Calculated properties

RhPSe (P2_13), (110) face, 8.2 Å film | WC | valence band maximum below the vacuum level 4.7 eV
CdHgZnS3 (P2_1), (100) face, 6.0 Å film | DFT-r2SCAN | valence band maximum below the vacuum level 6.1 eV
ZnInPS (R3m), (11-20) surface, 12.0 Å film | DFT-HSE06 | valence band maximum below the vacuum level 6.0 eV
nickel phosphorus triselenide (NiPSe3) (C2/m), 2D sheet, 1 layer | DFT-HSE06 (remark: not the ground state) | valence band maximum below the vacuum level 5.7 eV
lanthanum cobaltite (LaCoO3) (Pnma), (100) face, 5.3 Å film | DFT-r2SCAN | valence band maximum below the vacuum level 4.8 eV
Zr2TiSn2Se10 (C2/m), 2D sheet, 1 layer | r2SCAN+D3(BJ) | valence band maximum below the vacuum level 6.0 eV
Pb2Sn2S3Se (P4mm), (110) surface, 5.9 Å film | HISS+SOC | valence band maximum below the vacuum level 5.0 eV
SnHg3Se4 (Pmn2_1), (110) face, 11.4 Å film | rev-vdW-DF2 | valence band maximum below the vacuum level 4.7 eV
AgInSTe (Cc), (010) face, 13.0 Å film | DFT-HSE06 | valence band maximum below the vacuum level 6.0 eV
Pt3Sn2SeS9 (Cm), 2D sheet, 2 layers | r2SCAN+D3(BJ) (remark: doubtful) | valence band maximum below the vacuum level 6.1 eV
PtS2 (R-3m), sheet, 2 layers | HSE06+D3 | valence band maximum below the vacuum level 6.6 eV
MgCdZn3Te5, film with its surfaces parallel to the (010) planes, about 9 Å thick (on the ordered crystal's own axes), with O for the outermost Te | DFT-HSE06 | valence band maximum below the vacuum level 5.7 eV
IrInO4 (I4_1md), (110) face, 4.6 Å film | DFT-PBEsol | valence band maximum below the vacuum level 6.4 eV
In4AlGa3S6Se2, 2D sheet | HSE06@PBE | valence band maximum below the vacuum level 6.6 eV
SrSbO2Cl (Cmcm), (100) surface, 11.3 Å film | DFT-r2SCAN | valence band maximum below the vacuum level 6.2 eV
HfSnPtSe6 (R3), 2D sheet, 1 layer | rVV10 | valence band maximum below the vacuum level 5.9 eV